First-principles data

* SiO$_2$(101) (α-cristobalite, 4.9 single silanols/nm²), reaction Ga-O-H* + SiH3(NiPr2) → Ga-O-SiH3* + HNiPr2 (next cycle's ligand exchange; following O-H* + GaMe3 → O-GaMe2* + CH4 and then O-GaMe2* + H2O → O-GaMe(OH)* + CH4 and then O-GaMe(OH)* + H2O → O-Ga(OH)2* + CH4; the grafted Ga is bonded to one O and one OH of the surface), 1.63 nm² cell: HSE06-D3(BJ)//r2SCAN+rVV10 (remark: the reference surface relaxed to a lower form; the starting fragment isn't quite the equation's) computed thin-slab band gap including surface states before the reaction 7.07 eV, top of the slab's occupied states referenced to vacuum before the step -8.57 eV, E$_{LUMO}$ of the slab vs. vacuum (before the step) -1.50 eV, computed post-reaction bandgap of the thin slab with surface states included and any volatile product desorbed 6.53 eV, slab HOMO energy vs. vacuum after reaction (any gas-phase product removed) -8.12 eV, E$_{LUMO}$ − E$_{vac}$ of the slab after reaction, with any gaseous byproduct removed -1.59 eV